copper tungsten telluride Cu$_{2}$WTe$_{4}$ in I$\bar{4}$2m, No. 121 by GGA-PBE → net magnetic moment 0.00 μB per atom
potassium lanthanum hafnium oxide KLaHf$_{2}$O$_{6}$ in R32, No. 155 by r²SCAN → net magnetic moment 0.00 μB per atom